Simulation summary

crystal & space group & system & functional & result \\
\hline
Mg-Pd-Bi compound MgPdBi & F-43m, No. 216 & start: PBEsol & G₀W₀@PBEsol & lifetime of electrons at 2 eV by G0W0 from PBEsol 13.4 fs; inelastic mean free path of electrons at 2 eV by G0W0 from PBEsol 8.9 nm; lifetime of holes at 2 eV by G0W0 from PBEsol 6.8 fs; inelastic mean free path of holes at 2 eV by G0W0 from PBEsol 3.3 nm; inelastic mean free path of electrons at 5 eV by G0W0 from PBEsol 2.5 nm \\
TiMoRe2 & Fm-3m & start: PBEsol & G₀W₀@PBEsol & lifetime of electrons at 2 eV by G0W0 from PBEsol 14.4 fs; inelastic mean free path of electrons at 2 eV by G0W0 from PBEsol 5.3 nm; lifetime of holes at 2 eV by G0W0 from PBEsol 11.9 fs; inelastic mean free path of holes at 2 eV by G0W0 from PBEsol 5.1 nm; inelastic mean free path of electrons at 5 eV by G0W0 from PBEsol 1.4 nm \\
Nb-Au compound NbAu & P4/nmm, No. 129 & start: PBEsol & G₀W₀@PBEsol & lifetime of electrons at 2 eV by G0W0 from PBEsol 4.1 fs; inelastic mean free path of electrons at 2 eV by G0W0 from PBEsol 1.2 nm; lifetime of holes at 2 eV by G0W0 from PBEsol 3.4 fs; inelastic mean free path of holes at 2 eV by G0W0 from PBEsol 1.1 nm; inelastic mean free path of electrons at 5 eV by G0W0 from PBEsol 0.9 nm \\
PdZnIn & Cmcm & start: PBEsol & G₀W₀@PBEsol & lifetime of electrons at 2 eV by G0W0 from PBEsol 14.5 fs; inelastic mean free path of electrons at 2 eV by G0W0 from PBEsol 15.0 nm; lifetime of holes at 2 eV by G0W0 from PBEsol 12.0 fs; inelastic mean free path of holes at 2 eV by G0W0 from PBEsol 4.7 nm; inelastic mean free path of electrons at 5 eV by G0W0 from PBEsol 3.4 nm \\
Ru-Rh compound Ru3Rh7 & P-6m2, No. 187 & start: PBEsol & G₀W₀@PBEsol & lifetime of electrons at 2 eV by G0W0 from PBEsol 3.8 fs; inelastic mean free path of electrons at 2 eV by G0W0 from PBEsol 3.1 nm; lifetime of holes at 2 eV by G0W0 from PBEsol 3.6 fs; inelastic mean free path of holes at 2 eV by G0W0 from PBEsol 1.0 nm; inelastic mean free path of electrons at 5 eV by G0W0 from PBEsol 2.1 nm \\
lanthanum hafnium nitride (LaHfN2) & R-3m, No. 166 & start: PBEsol & G₀W₀@PBEsol & lifetime of electrons at 2 eV by G0W0 from PBEsol 7.4 fs; inelastic mean free path of electrons at 2 eV by G0W0 from PBEsol 3.4 nm; lifetime of holes at 2 eV by G0W0 from PBEsol 19.4 fs; inelastic mean free path of holes at 2 eV by G0W0 from PBEsol 6.3 nm; inelastic mean free path of electrons at 5 eV by G0W0 from PBEsol 1.0 nm \\
Co21Al2B6 & Fm-3m & - & G₀W₀@PBEsol & lifetime of electrons at 2 eV by G0W0 from PBEsol 3.1 fs; inelastic mean free path of electrons at 2 eV by G0W0 from PBEsol 1.0 nm; inelastic mean free path of electrons at 5 eV by G0W0 from PBEsol 0.5 nm; lifetime of holes at 2 eV by G0W0 from PBEsol 2.0 fs; inelastic mean free path of holes at 2 eV by G0W0 from PBEsol 0.2 nm; ratio of majority to minority electrons' paths at 2 eV by G0W0 from PBEsol 4.2 \\
Mg-Cu compound MgCu2 & Cmcm, No. 63 & start: PBEsol & G₀W₀@PBEsol & lifetime of electrons at 2 eV by G0W0 from PBEsol 11.1 fs; inelastic mean free path of electrons at 2 eV by G0W0 from PBEsol 11.5 nm; lifetime of holes at 2 eV by G0W0 from PBEsol 21.7 fs; inelastic mean free path of holes at 2 eV by G0W0 from PBEsol 3.2 nm; inelastic mean free path of electrons at 5 eV by G0W0 from PBEsol 2.5 nm \\
Ti-Sn compound Ti5Sn3 & P63/mcm, No. 193 & start: PBEsol & G₀W₀@PBEsol & lifetime of electrons at 2 eV by G0W0 from PBEsol 2.59 fs; inelastic mean free path of electrons at 2 eV by G0W0 from PBEsol 0.3 nm; lifetime of holes at 2 eV by G0W0 from PBEsol 4.2 fs; inelastic mean free path of holes at 2 eV by G0W0 from PBEsol 0.9 nm; inelastic mean free path of electrons at 5 eV by G0W0 from PBEsol 0.4 nm \\
cobalt titanium germanide (Co2TiGe) & Fm-3m, No. 225 & - & G₀W₀@PBEsol & lifetime of electrons at 2 eV by G0W0 from PBEsol 4.9 fs; inelastic mean free path of electrons at 2 eV by G0W0 from PBEsol 1.6 nm; inelastic mean free path of electrons at 5 eV by G0W0 from PBEsol 1.0 nm; lifetime of holes at 2 eV by G0W0 from PBEsol 6.7 fs; inelastic mean free path of holes at 2 eV by G0W0 from PBEsol 1.0 nm; ratio of majority to minority electrons' paths at 2 eV by G0W0 from PBEsol 1.12 \\